Computed values

LaFeCN (P4/nmm), at 15 GPa / DFT (PBEsol) / near-Fermi-level density of states (DOS, window half-width ≈ 0.2 eV): 0.390 states/eV per atom
orthorhombic intermetallic RhIn3 (Cmcm, no. 63) / optB88-vdW / near-Fermi-level density of states (DOS, window half-width ≈ 0.2 eV): 0.357 states/eV per atom
rhombohedral In4SeS2 (R-3m, no. 166), lattice fixed to that of Bi4SeS2 / DFT-LDA / near-Fermi-level density of states (DOS, window half-width ≈ 0.2 eV): 0.345 states/eV per atom
tetragonal intermetallic BaAgSn6 (P4/mmm, no. 123) / HSE06 hybrid DFT / near-Fermi-level density of states (DOS, window half-width ≈ 0.2 eV): 0.350 states/eV per atom
tetragonal intermetallic Ag4Ru5 (I4/mmm, no. 139) / r2SCAN meta-GGA / near-Fermi-level density of states (DOS, window half-width ≈ 0.2 eV): 0.845 states/eV per atom
trigonal VNb2S3Se3 (P3m1, no. 156) / DFT-LDA / near-Fermi-level density of states (DOS, window half-width ≈ 0.2 eV): 0.659 states/eV per atom / spin polarization P close to the Fermi level: 2.30 % / maximum spin magnetic moment on a single atom: 0.724 μ_B
orthorhombic intermetallic Sr4In3Al (Pmm2, no. 25) / SCAN / near-Fermi-level density of states (DOS, window half-width ≈ 0.2 eV): 0.553 states/eV per atom
CaAuZn3 (I4mm) / DFT (PBEsol) / near-Fermi-level density of states (DOS, window half-width ≈ 0.2 eV): 0.463 states/eV per atom
tetragonal intermetallic MnSn2 (I4/mcm, no. 140), ε_biax = -1.2% in the (110) plane / r2SCAN meta-GGA / near-Fermi-level density of states (DOS, window half-width ≈ 0.2 eV): 0.646 states/eV per atom / spin polarization P close to the Fermi level: -37.60 % / maximum spin magnetic moment on a single atom: 3.628 μ_B / E(ε) − E(0): 2.305 meV atom⁻¹ / mean in-plane normal stress in the tension-positive convention: -1.205 GPa [expt.: unstrained MnSn2 (tetragonal, I4/mcm): ordered moment = 2.33 μB (for Mn, 4.2 K)]
rhombohedral HfTi2Cr2N5 (hafnium titanium chromium nitride) (R3m, no. 160) / DFT (PBEsol) / near-Fermi-level density of states (DOS, window half-width ≈ 0.2 eV): 0.362 states/eV per atom / spin polarization P close to the Fermi level: -14.58 % / maximum spin magnetic moment on a single atom: 1.984 μ_B
tetragonal intermetallic TaNi7 (I4/mmm, no. 139) / mBEEF / near-Fermi-level density of states (DOS, window half-width ≈ 0.2 eV): 1.097 states/eV per atom
tetragonal intermetallic Cr5Mo2 (I4/mmm, no. 139) / vdW-DF2 / near-Fermi-level density of states (DOS, window half-width ≈ 0.2 eV): 0.874 states/eV per atom
monoclinic intermetallic Ca4Ni4Cd (C2/m, no. 12) / DFT (PBEsol) / near-Fermi-level density of states (DOS, window half-width ≈ 0.2 eV): 0.522 states/eV per atom
Ti3Fe4Sn (P4/mmm), on the lattice of Ti3Fe4Ga / BLYP / near-Fermi-level density of states (DOS, window half-width ≈ 0.2 eV): 0.400 states/eV per atom
hexagonal close-packed Al / r2SCAN+D3(BJ) / near-Fermi-level density of states (DOS, window half-width ≈ 0.2 eV): 0.384 states/eV per atom / Fermi-surface average of vF: 14.99 10⁵ m/s
Hf4MnRh3 (P4/mmm), +0.8% uniaxial strain along [110] / DFT (PBEsol) / near-Fermi-level density of states (DOS, window half-width ≈ 0.2 eV): 0.701 states/eV per atom / E(ε) − E(0): 0.473 meV atom⁻¹ / axial stress under uniaxial loading (tensile positive): 0.656 GPa
Hf5Ag3 (P4/mmm), on the lattice of Hf5Pd3 / DFT (PBEsol) / near-Fermi-level density of states (DOS, window half-width ≈ 0.2 eV): 0.704 states/eV per atom
Mg2LaAs2 (P-3m1), +3% biaxial strain in the (0001) plane / DFT (PBEsol) / near-Fermi-level density of states (DOS, window half-width ≈ 0.2 eV): 0.436 states/eV per atom / mean in-plane normal stress in the tension-positive convention: 2.968 GPa
trigonal intermetallic Fe3Ni2 (P-3m1, no. 164) / mBEEF / near-Fermi-level density of states (DOS, window half-width ≈ 0.2 eV): 0.640 states/eV per atom / spin polarization P close to the Fermi level: -57.48 % / maximum spin magnetic moment on a single atom: 3.083 μ_B [expt.: Fe0.6Ni0.4 (alloy, Fm-3m): ordered moment = 2.44 μB (polycrystal, for Fe, 298 K, disordered, neutron scattering)]
NiAuAgIn2 (P3m1), -1% uniaxial strain along [11-20] / r2SCAN meta-GGA / near-Fermi-level density of states (DOS, window half-width ≈ 0.2 eV): 0.457 states/eV per atom / E(ε) − E(0): 0.253 meV atom⁻¹ / axial stress under uniaxial loading (tensile positive): -0.323 GPa
tetragonal intermetallic Sc2Pb (P4/nmm, no. 129), lattice fixed to that of Sc2Sb / HSE06 hybrid DFT / near-Fermi-level density of states (DOS, window half-width ≈ 0.2 eV): 0.255 states/eV per atom
tetragonal intermetallic Al3Mo2Cu (P4/mmm, no. 123) / r2SCAN meta-GGA / near-Fermi-level density of states (DOS, window half-width ≈ 0.2 eV): 0.492 states/eV per atom / polycrystalline shear modulus in the Voigt-Reuss-Hill approximation: 60.10 GPa / Young's modulus (Voigt–Reuss–Hill average): 158.9 GPa / single-crystal elastic constant C11: 189.2 GPa / single-crystal elastic constant C12: 140.4 GPa / single-crystal elastic constant C13: 96.59 GPa
hexagonal V2CO (P63/mmc, no. 194), shear strain of +2.4% between the [0001] and [1-100] directions / HSE06 hybrid DFT / near-Fermi-level density of states (DOS, window half-width ≈ 0.2 eV): 0.333 states/eV per atom / E(ε) − E(0): 1.499 meV atom⁻¹ / shear stress τ: 2.240 GPa
Ta3Ti3Ir2 (R32), on the lattice of Zr3Ti3Ir2 / PBEsol+SOC / near-Fermi-level density of states (DOS, window half-width ≈ 0.2 eV): 0.871 states/eV per atom
orthorhombic NiSi (nickel silicide) (Pmmn, no. 59), shear strain of +1.2% between the [100] and [001] directions / OFR2 / near-Fermi-level density of states (DOS, window half-width ≈ 0.2 eV): 0.272 states/eV per atom / Fermi-surface average of vF: 5.861 10⁵ m/s / E(ε) − E(0): 0.599 meV atom⁻¹ / shear stress τ: 1.428 GPa
monoclinic intermetallic Fe2CoPd3 (P2/m, no. 10) / r2SCAN meta-GGA / near-Fermi-level density of states (DOS, window half-width ≈ 0.2 eV): 0.595 states/eV per atom / spin polarization P close to the Fermi level: -60.31 % / maximum spin magnetic moment on a single atom: 3.333 μ_B
cubic intermetallic LaPd5 (F-43m, no. 216) / r2SCAN+SOC / near-Fermi-level density of states (DOS, window half-width ≈ 0.2 eV): 0.819 states/eV per atom
hexagonal Pd2Ge (P-62m, no. 189) / r2SCAN+rVV10 / near-Fermi-level density of states (DOS, window half-width ≈ 0.2 eV): 0.213 states/eV per atom
InSnBi (I4mm) / DFT-LDA / near-Fermi-level density of states (DOS, window half-width ≈ 0.2 eV): 0.549 states/eV per atom / Fermi-surface average of vF: 10.08 10⁵ m/s
Ta3TeSeS4, 2D form / DFT-LDA (remark: doubtful) / near-Fermi-level density of states (DOS, window half-width ≈ 0.2 eV): 0.545 states/eV per atom
cubic AsTe (Fm-3m, no. 225), shear strain of +3.6% between the [001] and [110] directions / DFT-LDA / near-Fermi-level density of states (DOS, window half-width ≈ 0.2 eV): 0.497 states/eV per atom / Fermi-surface average of vF: 15.64 10⁵ m/s
tetragonal intermetallic Rh8Cu (I4/mmm, no. 139), external pressure of 12 GPa / r2SCAN meta-GGA / near-Fermi-level density of states (DOS, window half-width ≈ 0.2 eV): 1.543 states/eV per atom